Simulation summary

α-cristobalite SiO2(101) with 2.4 OTMS and 2.4 OH per nm², reaction O-H* + AlMe3 → O-AlMe2* + CH4 (first ligand exchange), cell area 1.63 nm²
functional: r2SCAN+rVV10
post-reaction HOMO level of the slab relative to E_vac (any gaseous by-product removed): -6.25 eV
E_LUMO of the reacted slab vs. vacuum (any gas-phase product removed): -0.85 eV
change in outward dipole moment per cell from the pre-reaction to the post-reaction surface (any gaseous product removed): 0.15 e Å